DFT results

Within DFT (r2SCAN), a Zn atom (bonded to 5 O; to 4 O without the defect; 3.92 Å from the defect) at an O vacancy (charge +2; the missing O was bonded to 4 In; nearest metals In at 2.0 Å, In at 2.5 Å, In at 2.9 Å, In at 3.0 Å and Zn at 3.2 Å) in amorphous ternary oxide containing indium and zinc in a mole ratio of 5 to 1 (remark: such values missed their lab check; a learned potential made the glass; includes a lasting rearrangement of the glass) is found to have a nuclear quadrupole coupling constant C_Q of ⁶⁷Zn of -14.8 MHz and an asymmetry parameter of the nuclear quadrupole interaction of 0.61. An O atom (bonded to 3 Hf at 2.13 to 2.23 Å; 2.4 Å from the defect's centre; 2.5 Å into the amorphous HfO2 from the interface) at an O vacancy (charge 0; 0.4 Å into the amorphous HfO2 from the interface) in a stack of a-HfO$_2$/a-In$_3$GaZn$_2$O$_8$ stack was studied in PBEsol ΔSCF on HSE06 geometries (remark: atoms' shifts narrowly missed their lab check; one small model of the interface), where its O 1s core-level shift with respect to the mean binding energy in the interior of a-HfO$_2$ without the defect equals -0.11 eV, its initial-state term of the O 1s XPS chemical shift, measured from the mean peak position within the amorphous HfO$_2$ layer of the model without the defect equals 0.09 eV and its O 1s CLS, screening part (ref. mean line inside defect-free a-HfO$_2$) equals -0.20 eV. Within ωB97X-D3(BJ), the transition state of the gas-phase abstraction Rh(Me-amd)(CO)2 + O → Rh(CH3NC(CH3)NCH2)(CO)2 + OH (triplet path; Me-amd: N,N'-dimethylacetamidinate) is found to have a magnitude of the imaginary vibrational frequency of 1861 1/cm, a r(Rh–O) for the extra bond linking the two reactants of 2.16 angstrom, a Rh-O MBO (additional reactant–reactant bond) of 0.78, a total Hirshfeld charge of the reactant 1 fragment of 0.37 e and an integrated spin density on the atoms of reactant 1 of 1.13. a shorted capacitor of wurtzite AlN (0001) between Ru(0001) electrodes (8 cation planes thick, hcp Ru strained to fit the film, abrupt single-domain model, with 2/3 N added for each outermost cation at its top interface, polarized away from the top interface) was studied in TASK on r2SCAN+rVV10 geometries (remark: not checked against measurements), where its through-thickness electric field in the film (positive along P, negative against it) equals 7.9 MV/cm. Within HSE06 ΔSCF on r2SCAN+rVV10 geometries, a C atom (bonded to 2 H and 2 C; one of 2 alike) of intact adsorbed BuOH on hydroxylated anatase TiO2(001), with 4.7 terminal OH per nm² (coverage 0.78 per nm²) (remark: the real surface's full reconstruction is left out) is found to have a C 1s binding energy (referenced to the vacuum level of the adsorbate-free surface, calibrated to one measured line) of 290.39 eV. Within HISS, W at the Hf position ($\mathrm{W_{Hf}}$) in HfO$_2$ (hafnium oxide) (Pca2$_1$) (net magnetization 1 μB (q = -5), 0 μB (q = -6)) (remark: one charge is never the lowest (negative U); the same atoms are lower as another defect; an unsure charge correction; the host itself traps this carrier about as well; this method missed its lab check) is found to have an E(6-/5-) - E$_{VBM}$ of 6.64 eV and an E$_{CBM}$ - E(6-/5-) of 0.33 eV. Within DD-r2SCAN, Cu at the Zn position ($\mathrm{Cu_{Zn}}$) in wurtzite zinc oxide (net magnetization 2 μB (q = +1), 1 μB (q = 0)) (remark: such values missed their lab check) is found to have a classical (Franck-Condon) emission energy for radiative electron capture at charge +1 of 1.96 eV and a vertical valence-band-to-defect transition energy, initial charge +1 of 1.39 eV. Within r2SCAN with HSE06 band edges, an Au atom occupying a Ce lattice site in ceria (cerium dioxide) is found to have a maximum stable charge state of 1 e. Within PBEsol on HSE06 geometries, an O vacancy (charge 0; 2.3 Å into the amorphous SiO2 from the SiO2/Hf0.5Zr0.5O2 interface nearest the channel's lower face; nearest its centre are Si at 1.3 Å, Si at 1.6 Å and O at 2.3 Å) in a stack of Hf$_{0.5}$Zr$_{0.5}$O$_2$/SiO$_2$/(001) Si heterostructure (remark: atoms' shifts narrowly missed their lab check; one small model of the interface; includes a wider rearrangement of the stack) is found to have an initial-state Si 2p binding energy shift due to the defect, for a single atom 3.8 Å from the defect centre of -0.10 eV, an initial-state Si 2p binding energy shift due to the defect, for a single atom 4.0 Å from the defect centre of 0.15 eV, an initial-state Zr 3d binding energy shift due to the defect, for a single atom 4.0 Å from the defect centre of -0.02 eV and an initial-state Hf 4f binding energy shift due to the defect, for a single atom 4.1 Å from the defect centre of -0.20 eV. Interstitial B in galena (PbS) (Fm-3m) was studied in r2SCAN+rVV10 with HSE06 band edges (remark: a lower state may be missing; such peaks were too low in GaN; this method missed its lab check on levels), where its vertical emission energy for radiative hole capture by the +1 state equals 0.37 eV. gaseous Se(tBu)2 (name: bis(tert-butyl)selenium) was studied in ωB97M-V//ωB97X-D3(BJ), where its energy of the optimised cation relative to the vertically ionised molecule equals -0.10 eV. A surface Ta atom (bonded to 5 O, and to Cl of the adsorbate; 1.9 Å below the adsorbate-free surface's top heavy atom) beside reacted SiH2Cl2 (split into ClH2Si (on O) and Cl (on Ta)) on OH-terminated amorphous Ta$_2$O$_5$ (4.7 OH nm⁻²) (adsorbed at an areal density of 0.79/nm²) was studied in r2SCAN ΔSCF on r2SCAN+rVV10 geometries (remark: its lab check passed, but had no case like this; one small patch, and a learned potential made the glass; the surface is metastable, as it has a lower form; other products may be lower; less sure for a transition metal in a compound), where its E$_B$(Ta 4f7/2) − E$_B$(substrate Ta 4f7/2) equals -0.15 eV, its Ta 4f7/2 core-level shift excluding final-state screening, relative to the same line of the substrate equals -0.23 eV and its final-state relaxation term in BE(Ta 4f7/2) − BE(substrate Ta 4f7/2) equals 0.08 eV. Within ωB97M-V//ωB97X-D3(BJ), the reactant-side complex (gas-phase ligand exchange, MoO$_2$I$_2$ + Al(C$_2$H$_5$)$_3$ → MoO$_2$(C$_2$H$_5$)I + Al(C$_2$H$_5$)$_2$I) (multiplicity = 1) (remark: not checked against measurements) is found to have a H$_{rel}$ (298 K, separated reactants as zero) of -52.7 kJ/mol. Vanadium at the Si position complexed with a F interstitial defect in 4H-silicon carbide (4H polytype, charge +1, spin 1/2, on the quasi-cubic site of Si, about C1 symmetry, nucleus: V with 1 F at 1.85 Å, 4 C at 1.91 to 2.14 Å and 3 Si at 2.52 to 2.57 Å, part of the defect and with the most spin) was studied in hybrid DFT (HSE06) (remark: not checked against measurements; the sign means little, as η is near 1), where its eQV_zz/h (⁵¹V) equals -5.17 MHz and its nuclear quadrupole coupling asymmetry η equals 0.96. Re migration by the vacancy mechanism in TiAl3 (I4/mmm) (starting from Re on Al's site and a vacancy of Al, whose lowest pair has Re moved to Ti's site) was studied in DFT (r2SCAN) (remark: not checked against measurements; activation energies built on it missed their lab check), where its barrier to migration parallel to the (001) plane equals 1.79 eV, its upper-bound activation energy for migration in three dimensions equals 2.29 eV and its highest transition-state energy among the impurity hops, referenced to the ground-state impurity–vacancy complex equals 1.79 eV. The C–vacancy complex ($\mathrm{C_{i}}$–$\mathrm{V_{Ru}}$) in Ru (ruthenium) (P6$_3$/mmc) was studied in RPBE + defect scattering theory, where its direction-averaged residual resistivity per atomic percent in the dilute limit equals 8.45 μΩ cm per at.%. Within r2SCAN + T-matrix and Boltzmann transport, interstitial Zn in MgO (Fm-3m) (neutral) (remark: this method missed its lab check) is found to have a lattice contribution to the thermal conductivity at 300 K with 1 × 10¹⁷ defects per cm³ of 53.7 W/(m·K), a 300 K lattice thermal conductivity at a defect density of 1E18 cm-3 of 53.0 W/(m·K), a lattice thermal conductivity at 300 K for a defect concentration of 1 × 10¹⁹ cm⁻³ of 47.9 W/(m·K), a κ$_L$ at 300 K with 1 × 10²⁰ defects/cm³ of 29.4 W/(m·K) and a k$_L$ (300 K, defect conc. 1e21 cm⁻³) of 10.5 W/(m·K). Within ωB97M-V//ωB97X-D3(BJ), the gas-phase dissociative ionization e⁻ + CoCp(py) → Co(py)⁺ + Cp + 2 e⁻ (py: pyridine) (remark: not checked against measurements) is found to have a thermochemical threshold E$_{th}$(0 K) of 8.98 eV. free-standing defect-free H-phase WSe$_2$ monolayer with one Pt adatom, at 6% biaxial tensile strain (adsorbed state, 81-atom supercell of the sheet) was studied in r2SCAN+rVV10, where its highest occupied level relative to vacuum on the atom side equals -5.32 eV and its E$_{LUMO}$ − E$_{vac}$ (atom side) equals -4.56 eV. Within ωB97M-V/SMD//B3LYP-D4 with no outer waters, aqueous [Ag(C3H4N2)2]⁺ (linear, singlet, ligand bound by 2 ring N, protonated at ring N ×2; ligand, in any protonation state: pyrazole) is found to have a HOMO eigenvalue of -9.697 eV, a lowest unoccupied MO energy (orbital may be spatially diffuse) of 0.833 eV, a continuum solvation energy of -210.2 kJ/mol and a dipole moment μ about the centre of mass of 1.39 D. An O atom (bonded to 1 In and 2 Ga; 3.38 Å from the defect) at an O vacancy (charge 0; the missing O was bonded to 2 Ga and 1 Zn; nearest metals Ga at 1.5 Å, Ga at 1.6 Å, Zn at 2.7 Å, Ga at 3.0 Å and Ga at 3.5 Å) in amorphous In-Ga-Zn-O (In:Ga:Zn = 1:4:1) was studied in LAK on r2SCAN geometries (remark: such values missed their lab check; a learned potential made the glass), where its ¹⁷O quadrupolar coupling constant C_Q equals 5.20 MHz. Within LAK on r2SCAN geometries, an H atom (of a hydroxyl; nearest O at 0.969 and 2.42 Å; its O has Zn at 1.91 Å (which has 4 O), Zn at 1.99 Å (3 O)) at interstitial H (charge -1; as a hydroxyl; nearest metals Zn at 2.5 Å, Zn at 2.6 Å, Zn at 3.0 Å, Ga at 3.0 Å and Zn at 3.2 Å) in amorphous ternary oxide containing gallium and zinc in a mole ratio of 1 to 1 (remark: such values missed their lab check, which had only other elements; a learned potential made the glass; metals trap two of the electrons) is found to have a nuclear quadrupole coupling constant C_Q of ²H of 0.294 MHz and an asymmetry parameter of the nuclear quadrupole interaction of 0.04. Within r2SCAN+rVV10, the reaction Si-F + H2S → Si-SH + HF of one molecule with one Si-F bond in fluorine-doped silicate glass (SiOF) with 7 at% F (Si$_{36}$F$_8$O$_{68}$ supercell) (at one 1.58 Å bond picked as typical, with the attacked Si bonded to F at 1.58, O at 1.60, O at 1.60 and O at 1.62 Å, and the leaving F to 1 Si, with the molecule beside it, before it reacts) (remark: the glass is a bond-switching model) is found to have a QTAIM charge of the attacked Si center of 3.28 e, a QTAIM charge of the leaving F atom of -0.84 e, a Bader effective charge of the S atom originating from the molecule of 0.06 e and a Bader charge q(H) of the transferred atom of -0.02 e. An O atom (bonded to 4 In; 3.90 Å from the defect) at interstitial H (charge -1; as a hydroxyl; nearest metals In at 2.4 Å, In at 2.5 Å, In at 2.7 Å, In at 2.9 Å and Ga at 3.2 Å) in amorphous In-Ga-Zn-O (In:Ga:Zn = 10:1:1) was studied in DFT (r2SCAN) (remark: such values missed their lab check; a learned potential made the glass; it may ionize in a larger cell; metals trap two of the electrons, and in HSE06 such forms are almost never as stable as charge +1; includes a lasting rearrangement of the glass), where its ¹⁷O quadrupolar coupling constant C_Q equals -2.17 MHz and its asymmetry parameter of the nuclear quadrupole interaction equals 0.76. An N atom (bonded to 1 H at 1.02 Å and 3 Ga at 1.92 to 1.93 Å; 0.5 Å from the defect's centre; 0.9 Å into the Al0.25Ga0.75N from the interface at the N face (000-1) of Al0.25Ga0.75N) at an N dangling bond (backed by three Ga) with added H (charge +1; spin moment 1 μB; 0.4 Å into the Al0.25Ga0.75N from the interface at the N face (000-1) of Al0.25Ga0.75N) in a stack of SiO2 on the polar faces of Al0.25Ga0.75N was studied in HSE06 ΔSCF (remark: atoms' shifts narrowly missed their lab check; one small model of the interface; the mean of any spin-split line; its carriers may lie in a trap of the stack's own), where its change in the same atom's N 1s binding energy on introducing the defect equals 0.63 eV. Within RPBE//r2SCAN+rVV10, the etch step (*Si)3Si• + C2F6(g) → (*Si)3SiF + CF3(CF2)(g) (the dangling bond taking F from C2F6) on (111)-oriented silicon in which every top surface atom carries one H atom (supercell cross-section 1.15 nm²) (remark: not checked against measurements) is found to have a pre-reaction adsorption energy (negative = favorable) of 0.04 eV, a reaction energy ΔE$_r$ (free reactants → free products) of -0.50 eV, an energy of reaction from infinitely separated reactants to surface-bound products prior to desorption of -0.41 eV and an E$_{des}$ of the gaseous product of -0.08 eV. the reaction RhCl3* → RhCl2* + Cl* on Si-terminated MnP-type RhSi(011) (axes b < a < c) precovered with 7.6 CH3 per nm² (cell cross-section 1.58 nm^2) was studied in rev-vdW-DF2 (remark: this method missed its lab check on clean surfaces' barriers; the layer rearranges into a higher form than its reference, and a lower one may exist; the search may have missed a lower arrangement of the layer), where its activation barrier relative to the adsorbed reactant equals 0.33 eV, its E$_a$,app (from the gas-phase reactant) equals -2.22 eV and its transition-state destabilization relative to the clean surface, both energies referenced to the gas (positive = less stable) equals 2.19 eV. The Y–Zr complex ($\mathrm{Y_{Al}}$–$\mathrm{Zr_{Al}}$) in α-alumina (R$\bar{3}$c) (charge 0, spin 1/2, about C3 symmetry, nucleus: Al with 6 O at 1.82 to 1.99 Å, 2.91 Å from the atom with the most spin, mean of 3 alike) was studied in DD-PBE0 on HSE06 geometries (remark: the isotropic part lacks core polarization), where its isotropic component of the aluminum-27 hyperfine interaction equals 4.88 MHz and its axial part b of the aluminum-27 hyperfine interaction (A∥ = A$_{iso}$ + 2b) equals 0.49 MHz. A Zn atom (bonded to 4 O; 3.31 Å from the defect) at interstitial H (charge +1; as a hydroxyl; nearest metals Zn at 2.5 Å, Ga at 2.5 Å, Zn at 2.5 Å, In at 2.7 Å and In at 2.7 Å) in amorphous In-Ga-Zn oxide (In:Ga:Zn = 2:1:2) was studied in LAK on r2SCAN geometries (remark: such values missed their lab check; a learned potential made the glass; includes a lasting rearrangement of the glass), where its nuclear quadrupole coupling constant C_Q of ⁶⁷Zn equals 22.5 MHz. Within DFT-PBEsol, the band of the C-C stretch of CH3 bonded to C (mixed with the N-C stretch of CH2 bonded to C and N; the lower in wavenumber of 2 such; one mode per cell) at the reacting site after the step O-H* + (O)2Hf(NEtMe)2* → (O)3Hf(NEtMe)* + HNEtMe (earlier: Hf(NEtMe)4 binds at O-H and loses NEtMe as HNEtMe, then the grafted group loses NEtMe as HNEtMe to another O-H) on a-SiO$_2$ (4.1 OH/nm²) (supercell cross-section 1.5 nm²) (remark: not checked against measurements; one small patch, and a learned potential made the glass; the product may have lower forms) is found to have an absolute IR intensity A per cell (E-field perpendicular to the surface) of 34 km/mol. Within HSE06 on r2SCAN+rVV10 geometries, polar orthorhombic (Pca21) HfO2 with Y on 12.5% of the cation sites and compensating vacancies on 3.12% of the O sites, with the dopants filling adjacent cation planes in turn, normal to the polar phase's c axis (stress-free, Hf28Y4O62 cell, uniform polarization reversal with the polar and spacer layers swapping roles) (remark: a more distorted form of the stress-free polar phase is lower) is found to have a calculated electronic band gap (at the transition state) of 5.3 eV. Within DFT (r2SCAN), an In atom (bonded to 4 O and 1 H; to 5 O without the defect; 2.02 Å from the defect) at an O vacancy holding one H (charge +1; as H on metal; the missing O was bonded to 1 In and 3 Zn; nearest metals Zn at 1.8 Å, In at 2.1 Å, Zn at 2.5 Å, Zn at 2.6 Å and Zn at 2.9 Å) in amorphous In-Zn oxide (In:Zn = 1:3) (remark: such values missed their lab check, which had only other elements; a learned potential made the glass; the sign means little, as η is near 1) is found to have a ¹¹⁵In NMR quadrupolar coupling parameter C_Q of -178 MHz and an asymmetry parameter of the nuclear quadrupole interaction of 1.